DFT results

orthorhombic TiIrSi2(010) surface in Pmc2_1, 14.0-Å-thick slab | DFT-PBE | density of states within about 0.2 eV of the Fermi level: 0.642 states/eV per atom